Simulation summary

- V-Mo-Cr compound V2Mo2Cr in Cmcm: r2SCAN meta-GGA elastic tensor component C44 67.4 GPa, elastic tensor component C55 141 GPa, elastic tensor component C66 75.0 GPa